* TiO₂/GeO₂ superlattice (rutile phase, (001) stacking), alternating 1 and 3 cation planes, zero stress: DFT (LDA) (remark: not checked against measurements) E_form from 0.25 rutile-type TiO₂ + 0.75 rutile-type GeO₂ 78.4 meV per formula unit